DFT results

formula, case, method, remark, Ti-Br separation at the saddle point (bond formed in the reaction) [Å], length of the shortest of 3 scissile Ti-Br bonds in the transition-state geometry [Å], Ti–Br separation at the saddle point (longest of 3 bonds broken in the reaction) [Å], lower limit of the imaginary vibrational frequency at the transition state [cm^-1]
Ti(0001) with 0.8 Br per nm² on its terrace, "etch step *TiBr2 + *Br → TiBr3(g) (the Ti is an adatom, and takes Br from the terrace), 1.19 nm² cell", r2SCAN+rVV10, other bonds change too; r2SCAN+rVV10's magnetism here may be an artefact, 3.39, 2.65, 3.80, 39